Calculated properties

Calculations on HfSe₂ (hafnium(IV) selenide) (P6₃/mmc) with DFT-LDA (remark: doubtful: it includes the strain energy of another functional's geometry) yield a relative energy (octahedral 1T polymorph taken as zero) of 173.8 meV atom⁻¹.
With PBE+D2, we obtain for ZrTe₂ (zirconium(IV) telluride) (P6₃/mmc) (remark: doubtful: it includes the strain energy of another functional's geometry) a relative energy (octahedral 1T polymorph taken as zero) of 115.4 meV atom⁻¹.
With DFT-LDA, we obtain for SnSe₂ (tin(IV) selenide) (P6₃/mmc) (remark: doubtful: it includes the strain energy of another functional's geometry) a relative energy (octahedral 1T polymorph taken as zero) of 179.6 meV atom⁻¹.